crystal; space group; method; result
SrLi2Pt; Cmcm; SOGGA; density of states within about 0.2 eV of the Fermi level 0.300 states/eV per atom
CuAgSe3; C2; PBEsol; density of states within about 0.2 eV of the Fermi level 0.527 states/eV per atom
Ga₂Hf₄GeC; P3̄m1; rMS-RPBEl; density of states within about 0.2 eV of the Fermi level 0.607 states/eV per atom
Pt₃Ni₄; Imm2; r2SCAN; "density of states within about 0.2 eV of the Fermi level 1.045 states/eV per atom; spin polarisation near the Fermi level -67.58 %; largest spin moment on one atom 0.871 μB"